| Compound | Symmetry | System | Theory | Enthalpy of solution of O substituting for N [eV] | ΔH_sol(O on N site) at saturation [eV] | Relaxation volume of O on the N site [Å3] |
|---|---|---|---|---|---|---|
| Hf4 N3 Zn1 | P6₃/mmc | dilute limit of O doping | DFT-r2SCAN | -4.55 | 0.96 | 0.5 |
| N8 Ta1 Ti7 | Fm3̄m | dilute limit of O doping | DFT-r2SCAN | -4.04 | 0.20 | 1.0 |